DFT (r2SCAN) run on CaAuGe in Imm2 finished: imaginary dielectric function ε_2 (interband only) at 0.5 eV = 8.8, imaginary dielectric function ε_2 (interband only) at 0.75 eV = 13, imaginary dielectric function ε_2 (interband only) at 1 eV = 22, imaginary dielectric function ε_2 (interband only) at 1.25 eV = 17, imaginary dielectric function ε_2 (interband only) at 1.5 eV = 10, imaginary dielectric function ε_2 (interband only) at 2 eV = 16
DFT (r2SCAN) run on NiPdBi₂ in P3̄m1 finished: imaginary dielectric function ε_2 (interband only) at 3 eV = 13, imaginary dielectric function ε_2 (interband only) at 5 eV = 5.3
DFT (r2SCAN) run on Hf₂AuZn₂ in P4/mbm finished: imaginary dielectric function ε_2 (interband only) at 0.5 eV = 50, imaginary dielectric function ε_2 (interband only) at 0.75 eV = 29, imaginary dielectric function ε_2 (interband only) at 1 eV = 24, imaginary dielectric function ε_2 (interband only) at 1.25 eV = 22, imaginary dielectric function ε_2 (interband only) at 1.5 eV = 20, imaginary dielectric function ε_2 (interband only) at 2 eV = 19
DFT (r2SCAN) run on Ir₃PtGa₄ in P4/mmm finished: imaginary dielectric function ε_2 (interband only) at 0.5 eV = 37, imaginary dielectric function ε_2 (interband only) at 0.75 eV = 39, imaginary dielectric function ε_2 (interband only) at 1 eV = 28, imaginary dielectric function ε_2 (interband only) at 1.25 eV = 17, imaginary dielectric function ε_2 (interband only) at 1.5 eV = 16, imaginary dielectric function ε_2 (interband only) at 2 eV = 13
DFT (r2SCAN) run on Ca2Mg3Zn4 in C2/m finished: imaginary dielectric function ε_2 (interband only) at 3 eV = 6.4, imaginary dielectric function ε_2 (interband only) at 5 eV = 2.7
DFT (r2SCAN) run on Sc2HfAs2 in P4/mbm finished: imaginary dielectric function ε_2 (interband only) at 3 eV = 13, imaginary dielectric function ε_2 (interband only) at 5 eV = 9.9
DFT (r2SCAN) run on Ba₂SrCa in Pmmm finished: imaginary dielectric function ε_2 (interband only) at 0.5 eV = 47, imaginary dielectric function ε_2 (interband only) at 0.75 eV = 29, imaginary dielectric function ε_2 (interband only) at 1 eV = 22, imaginary dielectric function ε_2 (interband only) at 1.25 eV = 17, imaginary dielectric function ε_2 (interband only) at 1.5 eV = 13, imaginary dielectric function ε_2 (interband only) at 2 eV = 6.7
DFT (r2SCAN) run on Ta3NbC4 in Cmmm finished: imaginary dielectric function ε_2 (interband only) at 0.5 eV = 36, imaginary dielectric function ε_2 (interband only) at 0.75 eV = 19, imaginary dielectric function ε_2 (interband only) at 1 eV = 14, imaginary dielectric function ε_2 (interband only) at 1.25 eV = 11, imaginary dielectric function ε_2 (interband only) at 1.5 eV = 9.8, imaginary dielectric function ε_2 (interband only) at 2 eV = 8.3
DFT (r2SCAN) run on Fe3B in Cmcm finished: imaginary dielectric function ε_2 (interband only) at 3 eV = 16, imaginary dielectric function ε_2 (interband only) at 5 eV = 7.4
DFT (r2SCAN) run on Pt2InGe in Pbcm finished: imaginary dielectric function ε_2 (interband only) at 3 eV = 10, imaginary dielectric function ε_2 (interband only) at 5 eV = 8.5
DFT (r2SCAN) run on Ti₅Si₃O in P6₃/mcm finished: imaginary dielectric function ε_2 (interband only) at 3 eV = 13, imaginary dielectric function ε_2 (interband only) at 5 eV = 8.1
DFT (r2SCAN) run on Zr₄BN₂ in Cmcm finished: imaginary dielectric function ε_2 (interband only) at 3 eV = 12, imaginary dielectric function ε_2 (interband only) at 5 eV = 8.4
DFT (r2SCAN) run on YScPdZn in F4̄3m finished: imaginary dielectric function ε_2 (interband only) at 3 eV = 4.2, imaginary dielectric function ε_2 (interband only) at 5 eV = 8.8
DFT (r2SCAN) run on CaRh₂Si in P6₃/mmc finished: imaginary dielectric function ε_2 (interband only) at 3 eV = 8.0, imaginary dielectric function ε_2 (interband only) at 5 eV = 4.9
DFT (r2SCAN) run on Cu₂CdMnS₄ in I4̄2m finished: imaginary dielectric function ε_2 (interband only) at 0.5 eV = 50, imaginary dielectric function ε_2 (interband only) at 0.75 eV = 19, imaginary dielectric function ε_2 (interband only) at 1 eV = 6.2, imaginary dielectric function ε_2 (interband only) at 1.25 eV = 2.8, imaginary dielectric function ε_2 (interband only) at 1.5 eV = 1.4, imaginary dielectric function ε_2 (interband only) at 2 eV = 0.78
DFT (r2SCAN) run on HfZr₂Al in P4/mmm finished: imaginary dielectric function ε_2 (interband only) at 0.5 eV = 31, imaginary dielectric function ε_2 (interband only) at 0.75 eV = 43, imaginary dielectric function ε_2 (interband only) at 1 eV = 35, imaginary dielectric function ε_2 (interband only) at 1.25 eV = 34, imaginary dielectric function ε_2 (interband only) at 1.5 eV = 29, imaginary dielectric function ε_2 (interband only) at 2 eV = 23
DFT (r2SCAN) run on ScAgIn in P6₃/mmc finished: imaginary dielectric function ε_2 (interband only) at 0.5 eV = 17, imaginary dielectric function ε_2 (interband only) at 0.75 eV = 6.1, imaginary dielectric function ε_2 (interband only) at 1 eV = 13, imaginary dielectric function ε_2 (interband only) at 1.25 eV = 17, imaginary dielectric function ε_2 (interband only) at 1.5 eV = 32, imaginary dielectric function ε_2 (interband only) at 2 eV = 12
DFT (r2SCAN) run on Ca₃Zn₂Si₃ in Cmcm finished: imaginary dielectric function ε_2 (interband only) at 0.5 eV = 14, imaginary dielectric function ε_2 (interband only) at 0.75 eV = 20, imaginary dielectric function ε_2 (interband only) at 1 eV = 16, imaginary dielectric function ε_2 (interband only) at 1.25 eV = 14, imaginary dielectric function ε_2 (interband only) at 1.5 eV = 12, imaginary dielectric function ε_2 (interband only) at 2 eV = 18
DFT (r2SCAN) run on Sr₂Pt₄BiAs₃ in P4̄m2 finished: imaginary dielectric function ε_2 (interband only) at 0.5 eV = 86, imaginary dielectric function ε_2 (interband only) at 0.75 eV = 34, imaginary dielectric function ε_2 (interband only) at 1 eV = 20, imaginary dielectric function ε_2 (interband only) at 1.25 eV = 24, imaginary dielectric function ε_2 (interband only) at 1.5 eV = 19, imaginary dielectric function ε_2 (interband only) at 2 eV = 12
DFT (r2SCAN) run on Hf2PdGa in Amm2 finished: imaginary dielectric function ε_2 (interband only) at 0.5 eV = 45, imaginary dielectric function ε_2 (interband only) at 0.75 eV = 37, imaginary dielectric function ε_2 (interband only) at 1 eV = 43, imaginary dielectric function ε_2 (interband only) at 1.25 eV = 32, imaginary dielectric function ε_2 (interband only) at 1.5 eV = 21, imaginary dielectric function ε_2 (interband only) at 2 eV = 18
DFT (r2SCAN) run on Sc₆AsSe₅ in C2/m finished: imaginary dielectric function ε_2 (interband only) at 0.5 eV = 91, imaginary dielectric function ε_2 (interband only) at 0.75 eV = 18, imaginary dielectric function ε_2 (interband only) at 1 eV = 7.3, imaginary dielectric function ε_2 (interband only) at 1.25 eV = 4.4, imaginary dielectric function ε_2 (interband only) at 1.5 eV = 3.4, imaginary dielectric function ε_2 (interband only) at 2 eV = 2.5
DFT (r2SCAN) run on Zr6Zn5In in Immm finished: imaginary dielectric function ε_2 (interband only) at 3 eV = 14, imaginary dielectric function ε_2 (interband only) at 5 eV = 6.9
DFT (r2SCAN) run on Li₂NiPdCd₂In₂ in P4̄m2 finished: imaginary dielectric function ε_2 (interband only) at 0.5 eV = 44, imaginary dielectric function ε_2 (interband only) at 0.75 eV = 23, imaginary dielectric function ε_2 (interband only) at 1 eV = 8.4, imaginary dielectric function ε_2 (interband only) at 1.25 eV = 5.8, imaginary dielectric function ε_2 (interband only) at 1.5 eV = 7.1, imaginary dielectric function ε_2 (interband only) at 2 eV = 12
DFT (r2SCAN) run on CaRuSn₄ in I4/mcm finished: imaginary dielectric function ε_2 (interband only) at 0.5 eV = 51, imaginary dielectric function ε_2 (interband only) at 0.75 eV = 31, imaginary dielectric function ε_2 (interband only) at 1 eV = 29, imaginary dielectric function ε_2 (interband only) at 1.25 eV = 21, imaginary dielectric function ε_2 (interband only) at 1.5 eV = 19, imaginary dielectric function ε_2 (interband only) at 2 eV = 20
DFT (r2SCAN) run on UNiGa in P6̄2m finished: imaginary dielectric function ε_2 (interband only) at 0.5 eV = 54, imaginary dielectric function ε_2 (interband only) at 0.75 eV = 43, imaginary dielectric function ε_2 (interband only) at 1 eV = 42, imaginary dielectric function ε_2 (interband only) at 1.25 eV = 38, imaginary dielectric function ε_2 (interband only) at 1.5 eV = 35, imaginary dielectric function ε_2 (interband only) at 2 eV = 28
DFT (r2SCAN) run on Au₈In₃ in C2/m finished: imaginary dielectric function ε_2 (interband only) at 3 eV = 7.1, imaginary dielectric function ε_2 (interband only) at 5 eV = 4.4
DFT (r2SCAN) run on ScZrAg₂ in P4mm finished: imaginary dielectric function ε_2 (interband only) at 3 eV = 11, imaginary dielectric function ε_2 (interband only) at 5 eV = 5.6
DFT (r2SCAN) run on Nb₄WMo₃ in P4/mmm finished: imaginary dielectric function ε_2 (interband only) at 3 eV = 21, imaginary dielectric function ε_2 (interband only) at 5 eV = 21
DFT (r2SCAN) run on V₆ReOs in P4/mmm finished: imaginary dielectric function ε_2 (interband only) at 0.5 eV = 59, imaginary dielectric function ε_2 (interband only) at 0.75 eV = 32, imaginary dielectric function ε_2 (interband only) at 1 eV = 38, imaginary dielectric function ε_2 (interband only) at 1.25 eV = 38, imaginary dielectric function ε_2 (interband only) at 1.5 eV = 29, imaginary dielectric function ε_2 (interband only) at 2 eV = 26
DFT (r2SCAN) run on Hf₄AuGeN₂ in P6̄m2 finished: imaginary dielectric function ε_2 (interband only) at 0.5 eV = 68, imaginary dielectric function ε_2 (interband only) at 0.75 eV = 53, imaginary dielectric function ε_2 (interband only) at 1 eV = 43, imaginary dielectric function ε_2 (interband only) at 1.25 eV = 40, imaginary dielectric function ε_2 (interband only) at 1.5 eV = 32, imaginary dielectric function ε_2 (interband only) at 2 eV = 18
DFT (r2SCAN) run on Ca₂Ni₃Sn in R3̄m finished: imaginary dielectric function ε_2 (interband only) at 3 eV = 9.2, imaginary dielectric function ε_2 (interband only) at 5 eV = 4.7
DFT (r2SCAN) run on Ba2Zn2Ga3 in C2/m finished: imaginary dielectric function ε_2 (interband only) at 0.5 eV = 50, imaginary dielectric function ε_2 (interband only) at 0.75 eV = 30, imaginary dielectric function ε_2 (interband only) at 1 eV = 25, imaginary dielectric function ε_2 (interband only) at 1.25 eV = 20, imaginary dielectric function ε_2 (interband only) at 1.5 eV = 18, imaginary dielectric function ε_2 (interband only) at 2 eV = 15